Co substituting for Ti at the (011) twin boundary in C54 TiSi2, 0.88 solute atoms per nm², with a the shortest axis and c the longest | r2SCAN meta-GGA (remark: not checked against measurements; the solute's site lies off the boundary plane) | most-stable-site segregation energy, bulk TiSi2 same-site reference, negative when bound 0.03 eV